Computed values

compound & case & theory & remark & initial-state O 1s core-level shift (CLS) from the mean O binding energy in the defect-free film [eV] & initial-state O 1s core-level binding energy shift relative to the same atom in the defect-free structure [eV] \\
\hline
melt-quenched amorphous InGaZnO4 (quench rate 270 K/ps) & O atom (bonded to 1 In, 1 Ga and 2 Zn; 3.45 Å from the defect) at an O vacancy holding one H (charge -1; as H on metal; the missing O was bonded to 1 In, 1 Ga and 2 Zn; nearest metals Zn at 1.7 Å, Zn at 1.8 Å, Ga at 1.8 Å, In at 2.6 Å and Zn at 3.3 Å) & DFT (r2SCAN) & not checked against measurements; a learned potential made the glass; it may ionize in a larger cell; metals trap two of the electrons, and in HSE06 such forms are almost never as stable as charge +1; without the cell's charged background, about 0.2 eV higher per unit of positive charge; with the core hole its sign may differ & 0.17 & -0.19 \\
amorphous In-Zn-O with In:Zn = 5:1 & O atom (bonded to 3 In and 1 Zn; 3.60 Å from the defect) at interstitial H (charge +1; as a hydroxyl; nearest metals Zn at 2.6 Å, In at 2.7 Å, Zn at 2.8 Å, In at 2.9 Å and In at 3.2 Å) & DFT (r2SCAN) & not checked against measurements; a learned potential made the glass; without the cell's charged background, about 0.2 eV higher per unit of positive charge; with the core hole its sign may differ & 0.10 & 0.08 \\
amorphous indium gallium zinc oxide with an atomic ratio of In:Ga:Zn = 3:2:1 & O atom (bonded to 2 In and 1 Ga; 3.29 Å from the defect) at an O vacancy (charge 0; the missing O was bonded to 3 In and 1 Ga; nearest metals Ga at 1.4 Å, In at 1.8 Å, In at 2.3 Å, In at 2.9 Å and Ga at 3.7 Å) & DFT (r2SCAN) & not checked against measurements; a learned potential made the glass; the structure isn't a minimum in HSE06; with the core hole its sign may differ & 0.27 & -0.18 \\
amorphous In-Ga-Zn oxide (In:Ga:Zn = 1:2:1) & O atom (bonded to 2 In, 1 Ga and 1 Zn; to 1 In, 1 Ga and 1 Zn without the defect; 2.54 Å from the defect) at an O vacancy (charge 0; the missing O was bonded to 1 In, 2 Ga and 1 Zn; nearest metals Ga at 1.6 Å, In at 1.6 Å, Zn at 1.9 Å, Ga at 3.2 Å and Ga at 3.2 Å) & DFT (r2SCAN) & not checked against measurements; a learned potential made the glass; includes a lasting rearrangement of the glass; with the core hole its sign may differ & -0.18 & 0.38 \\
amorphous In-Ga-O with In:Ga = 2:1 & O atom (bonded to 3 In; 2.70 Å from the defect) at an O vacancy holding one H (charge +1; as H on metal; the missing O was bonded to 2 In and 1 Ga; nearest metals In at 2.0 Å, In at 2.1 Å, Ga at 2.8 Å, In at 3.1 Å and Ga at 3.2 Å) & DFT (r2SCAN) & not checked against measurements; a learned potential made the glass; includes a lasting rearrangement of the glass; without the cell's charged background, about 0.2 eV higher per unit of positive charge; with the core hole its sign may differ & 0.00 & 0.04 \\
amorphous indium gallium zinc oxide with an atomic ratio of In:Ga:Zn = 3:1:1 & O atom (bonded to 3 In and 1 Ga; 3.15 Å from the defect) at an O vacancy (charge +2; the missing O was bonded to 2 In and 1 Ga; nearest metals Ga at 1.9 Å, In at 2.2 Å, In at 2.2 Å, In at 3.4 Å and In at 3.8 Å) & DFT (r2SCAN) & not checked against measurements; a learned potential made the glass; includes a lasting rearrangement of the glass; without the cell's charged background, about 0.2 eV higher per unit of positive charge; with the core hole its sign may differ & 0.13 & 0.25 \\
amorphous In-Ga-Zn oxide (In:Ga:Zn = 3:1:2) & O atom (bonded to 3 In and 1 Zn; 2.70 Å from the defect) at interstitial H (charge -1; as H on metal; nearest metals Zn at 1.8 Å, In at 1.8 Å, Ga at 2.3 Å, Zn at 2.6 Å and In at 3.5 Å) & DFT (r2SCAN) & not checked against measurements; a learned potential made the glass; usually not the lowest form at this charge; without the cell's charged background, about 0.2 eV higher per unit of positive charge; with the core hole its sign may differ & 0.37 & -0.27 \\
amorphous indium gallium zinc oxide with an atomic ratio of In:Ga:Zn = 2:2:1 & O atom (bonded to 3 In; 2.54 Å from the defect) at interstitial H (charge -1; as H on metal; nearest metals Ga at 1.8 Å, In at 2.0 Å, In at 2.7 Å, In at 3.0 Å and Ga at 3.0 Å) & DFT (r2SCAN) & not checked against measurements; a learned potential made the glass; usually not the lowest form at this charge; without the cell's charged background, about 0.2 eV higher per unit of positive charge; with the core hole its sign may differ & -0.02 & -0.12 \\
amorphous indium gallium zinc oxide with an atomic ratio of In:Ga:Zn = 4:2:3 & O atom (bonded to 2 In and 1 Zn; 2.92 Å from the defect) at an O vacancy holding one H (charge +1; as H on metal; the missing O was bonded to 1 In, 1 Ga and 2 Zn; nearest metals Ga at 1.7 Å, Zn at 2.1 Å, In at 2.5 Å, Zn at 2.8 Å and Zn at 3.5 Å) & DFT (r2SCAN) & not checked against measurements; a learned potential made the glass; without the cell's charged background, about 0.2 eV higher per unit of positive charge; with the core hole its sign may differ & -0.11 & 0.22 \\
amorphous indium gallium zinc oxide with an atomic ratio of In:Ga:Zn = 2:1:1 & O atom (bonded to 2 In and 1 Ga; 2.97 Å from the defect) at an O vacancy holding one H (charge -1; as H on metal; the missing O was bonded to 1 In, 1 Ga and 1 Zn; nearest metals In at 2.2 Å, In at 2.6 Å, Ga at 3.3 Å, Zn at 3.6 Å and Ga at 3.8 Å) & DFT (r2SCAN) & not checked against measurements; a learned potential made the glass; it may ionize in a larger cell; metals trap two of the electrons, and in HSE06 such forms are almost never as stable as charge +1; includes a lasting rearrangement of the glass; without the cell's charged background, about 0.2 eV higher per unit of positive charge; with the core hole its sign may differ & -0.10 & 0.12 \\
amorphous In2O3 & O atom (bonded to 4 In; 3.59 Å from the defect) at interstitial H (charge +1; as a hydroxyl; nearest metals In at 2.9 Å, In at 2.9 Å, In at 2.9 Å, In at 3.1 Å and In at 3.1 Å) & DFT (r2SCAN) & not checked against measurements; a learned potential made the glass; without the cell's charged background, about 0.2 eV higher per unit of positive charge; with the core hole its sign may differ & 0.26 & 0.04 \\
amorphous In-Ga-O with In:Ga = 1:1 & O atom (bonded to 1 In and 2 Ga; 2.57 Å from the defect) at interstitial H (charge -1; as a hydroxyl; nearest metals Ga at 2.4 Å, Ga at 2.5 Å, Ga at 2.5 Å, Ga at 2.8 Å and In at 2.9 Å) & DFT (r2SCAN) & not checked against measurements; a learned potential made the glass; it may ionize in a larger cell; metals trap two of the electrons, and in HSE06 such forms are almost never as stable as charge +1; includes a lasting rearrangement of the glass; without the cell's charged background, about 0.2 eV higher per unit of positive charge; with the core hole its sign may differ & -0.27 & -0.44 \\
amorphous In-Ga-Zn oxide (In:Ga:Zn = 4:1:1) & O atom (bonded to 3 In and 1 Zn; 3.07 Å from the defect) at an O vacancy holding one H (charge -1; as H on metal; the missing O was bonded to 3 In and 1 Ga; nearest metals In at 1.6 Å, In at 1.7 Å, In at 2.5 Å, In at 3.3 Å and In at 3.4 Å) & DFT (r2SCAN) & not checked against measurements; a learned potential made the glass; it may ionize in a larger cell; metals trap two of the electrons, and in HSE06 such forms are almost never as stable as charge +1; without the cell's charged background, about 0.2 eV higher per unit of positive charge; with the core hole its sign may differ & -0.26 & -0.22 \\
amorphous In-Ga-Zn oxide (In:Ga:Zn = 5:1:6) & O atom (bonded to 4 Zn; 2.61 Å from the defect) at an O vacancy (charge +2; the missing O was bonded to 1 In, 1 Ga and 2 Zn; nearest metals Zn at 2.0 Å, Ga at 2.1 Å, In at 2.3 Å, Zn at 2.8 Å and Zn at 3.0 Å) & DFT (r2SCAN) & not checked against measurements; a learned potential made the glass; without the cell's charged background, about 0.2 eV higher per unit of positive charge; with the core hole its sign may differ & 0.61 & 0.78 \\
amorphous In-Ga-Zn oxide (In:Ga:Zn = 1:3:2) & O atom (bonded to 2 Ga and 1 Zn; 3.25 Å from the defect) at interstitial H (charge -1; as a hydroxyl; nearest metals Ga at 2.4 Å, Ga at 2.5 Å, Zn at 2.6 Å, Zn at 2.7 Å and In at 2.8 Å) & DFT (r2SCAN) & not checked against measurements; a learned potential made the glass; metals trap two of the electrons, and in HSE06 such forms are almost never as stable as charge +1; without the cell's charged background, about 0.2 eV higher per unit of positive charge; with the core hole its sign may differ & 0.22 & 0.05 \\
amorphous indium gallium zinc oxide with an atomic ratio of In:Ga:Zn = 1:1:4 & O atom (bonded to 4 Zn; 3.28 Å from the defect) at an O vacancy holding two H (charge +2; as one H on metal and a hydroxyl; the missing O was bonded to 1 Ga and 2 Zn; nearest metals Ga at 1.8 Å, Zn at 1.9 Å, Zn at 2.9 Å, Ga at 3.3 Å and Zn at 3.4 Å) & DFT (r2SCAN) & not checked against measurements; a learned potential made the glass; without the cell's charged background, about 0.2 eV higher per unit of positive charge; with the core hole its sign may differ & 0.10 & 0.10 \\
amorphous In-Ga oxide (In:Ga = 1:5) & O atom (bonded to 3 Ga; 2.68 Å from the defect) at interstitial H (charge -1; as H on metal; nearest metals Ga at 1.5 Å, Ga at 2.8 Å, Ga at 3.1 Å, Ga at 3.3 Å and In at 3.4 Å) & DFT (r2SCAN) & not checked against measurements; a learned potential made the glass; usually not the lowest form at this charge; without the cell's charged background, about 0.2 eV higher per unit of positive charge; with the core hole its sign may differ & -0.27 & -0.01 \\
amorphous In-Zn-O with In:Zn = 2:1 & O atom (bonded to 2 In and 1 Zn; to 2 In and 2 Zn without the defect; 2.07 Å from the defect) at interstitial H (charge +1; as a hydroxyl; nearest metals In at 2.6 Å, In at 2.6 Å, Zn at 2.7 Å, Zn at 2.8 Å and Zn at 3.0 Å) & DFT (r2SCAN) & not checked against measurements; a learned potential made the glass; includes a lasting rearrangement of the glass; without the cell's charged background, about 0.2 eV higher per unit of positive charge; with the core hole its sign may differ & -0.14 & -0.27 \\